{"compound": "Sr2SnI6", "space_group": "C2/m", "system": "2D sheet, 1 layer", "method": "r2SCAN+rVV10", "conduction-band effective mass [m₀]": 0.50}
{"compound": "ordered ZrSe0.25S1.75", "space_group": "R3m", "method": "mTASK", "conduction-band effective mass [m₀]": 0.38}
{"compound": "Bi4SnSiO10", "space_group": "Cm", "method": "AM05", "conduction-band effective mass [m₀]": 0.56}
{"compound": "Ca2WO5", "space_group": "C2", "method": "r²SCAN", "conduction-band effective mass [m₀]": 3.07}
{"compound": "RbAu2PSe4", "space_group": "I222", "method": "GGA-PBEsol", "conduction-band effective mass [m₀]": 0.64}
{"compound": "BaVSn2F8", "space_group": "P-1", "method": "r²SCAN", "conduction-band effective mass [m₀]": 0.72}
{"compound": "AgSnCl3", "space_group": "R-3", "method": "r²SCAN", "conduction-band effective mass [m₀]": 0.75}
{"compound": "NaLi2Ba3SbBi2", "space_group": "Amm2", "method": "HSE", "conduction-band effective mass [m₀]": 0.26}
{"compound": "ZnGeP2", "space_group": "C2", "method": "r2SCAN-L", "conduction-band effective mass [m₀]": 0.18}
{"compound": "hexagonal SrNiO3", "space_group": "P6_3/mmc", "method": "r²SCAN", "conduction-band effective mass [m₀]": 1.37}
{"compound": "Zr4O4Te3S", "space_group": "I4mm", "method": "r2SCAN+D3(BJ)", "conduction-band effective mass [m₀]": 1.18}
{"compound": "BiSbSeTe2", "space_group": "R-3m", "system": "sheet, 2 layers", "method": "r2SCAN+D4", "conduction-band effective mass [m₀]": 0.10}
{"compound": "In2Al3Sb5", "space_group": "I-4m2", "method": "GGA-PBEsol", "conduction-band effective mass [m₀]": 0.05}
{"compound": "CdZn4S3Te2", "space_group": "Imm2", "method": "r²SCAN", "conduction-band effective mass [m₀]": 0.15}
{"compound": "NaBaHgBi", "space_group": "F-43m", "method": "r²SCAN", "conduction-band effective mass [m₀]": 0.19}
{"compound": "ordered W0.5Mo0.5S2", "space_group": "Pc", "system": "2D sheet, 2 layers", "method": "HSEsol", "conduction-band effective mass [m₀]": 0.36}